{"compound": "Na2PmBiS4", "space_group": "P2/m", "method": "DFT-r2SCAN", "Bi–S nearest-neighbor distance [angstrom]": 2.83, "Pm–S nearest-neighbor distance [angstrom]": 2.83, "Na–S nearest-neighbor distance [angstrom]": 2.93}